| Crystal | Space group | Method | Magnetization M [μ_B/atom] |
|---|---|---|---|
| cubic Sm2Rh6BC | Fm-3m | PBEsol+SOC | 0.98 |
| trigonal LaRuBiO6 | P312 | r2SCAN+rVV10 | 0.22 |